- splitting of a free SnCl(OH)₂ molecule into neutral Sn(OH)₂ and Cl fragments: PBE0-D3(BJ)//ωB97X-D3(BJ) (remark: not checked against measurements) D_0 1.92 eV
- gas-phase dissociation Ge(O)Me → GeMe + O: r²SCAN-D4//ωB97X-D3(BJ) (remark: not checked against measurements) D_0 4.88 eV
- gas-phase dissociation InMe(NH2)2 → In(NH2)2 + CH3: CCSD(T)//ωB97X-D3(BJ) (remark: not checked against measurements) D_0 2.76 eV
- the gas-phase dissociation AlH2(CF3) → AlH2 + CF3: CCSD(T)//ωB97X-D3(BJ) (remark: not checked against measurements) D_0 3.43 eV
- removal of NH₃ from gaseous W(CO)₂(NH₃) to leave W(CO)₂: ωB97M-V//ωB97X-D3(BJ) (remark: not checked against measurements) D_0 1.49 eV
- splitting of a free TaCl(NH₂) molecule into neutral Ta(NH₂) and Cl fragments: CCSD(T)//ωB97X-D3(BJ) (remark: not checked against measurements; a ground state's spin is unsure) D_0 4.95 eV
- the gas-phase dissociation OsMe4 → OsMe3 + CH3: CCSD(T)//ωB97X-D3(BJ) (remark: not checked against measurements) D_0 2.97 eV
- splitting of a free InFBr molecule into neutral InBr and F fragments: ωB97M-V//ωB97X-D3(BJ) (remark: not checked against measurements) D_0 2.77 eV
- gas-phase dissociation Sb(OEt)2 → Sb(OEt) + OEt: B2GP-PLYP-D3(BJ)//ωB97X-D3(BJ) (remark: not checked against measurements; a structure keeps a stray imaginary mode) D_0 2.86 eV
- gas-phase dissociation SiI(OMe)3 → SiI(OMe)2 + OCH3: PBE0-D3(BJ)//ωB97X-D3(BJ) (remark: not checked against measurements) D_0 4.80 eV
- gas-phase dissociation Ge(allyl)Me3 → Ge(allyl)Me2 + CH3: B2GP-PLYP-D3(BJ)//ωB97X-D3(BJ) (remark: not checked against measurements) D_0 3.37 eV
- splitting of a free ZrO(OH) molecule into neutral Zr(OH) and O fragments: ωB97M-V//ωB97X-D3(BJ) (remark: not checked against measurements) D_0 7.52 eV
- gas-phase dissociation iPrCpH → C7H9 (SMILES C[CH]C1=CC=CC1) + CH3, parent molecule: 1-isopropylcyclopentadiene: B2GP-PLYP-D3(BJ)//ωB97X-D3(BJ) (remark: not checked against measurements; spin-contaminated) D_0 2.86 eV
- gas-phase dissociation SiF2(NEt2) → SiF(NEt2) + F: PBE0-D3(BJ)//ωB97X-D3(BJ) (remark: not checked against measurements) D_0 4.50 eV
- the gas-phase dissociation CH3CCl3 → CCl3CH2 + H, parent molecule: 1,1,1-trichloroethane: ωB97M-V//ωB97X-D3(BJ) (remark: not checked against measurements) D_0 4.39 eV
- splitting of a free C₂F₃Cl molecule into neutral CF₂CCl and F fragments, parent molecule: chlorotrifluoroethylene: PBE0-D3(BJ)//ωB97X-D3(BJ) (remark: not checked against measurements) D_0 4.95 eV